First-principles data

crystal; space group; case; method; remark; effective mass of electrons [m₀]
PbGe2Te2Se; P1; -; r2SCAN+rVV10; -; 0.28
Hg2BrI; I4mm; +3% (110) biaxial strain, out-of-plane dimension fixed; DFT (LDA); -; 0.28
alpha-Sr3P2O8; R-3m; -; WC; -; 0.44
HfSiC2; P3m1; -; revPBE; -; 0.60
LiInO2 (lithium indium oxide); P41212; -; DFT (PBEsol); -; 0.33
CdMn2ZnS4 (cadmium manganese zinc sulfide); Pm; -; DFT (PBE); "not the ground state; doubtful"; 0.12
SnGeSi2O8; Immm; -; mBJ; -; 0.37
InGa3Se3S; P3m1; -; vdW-DF-cx; -; 0.11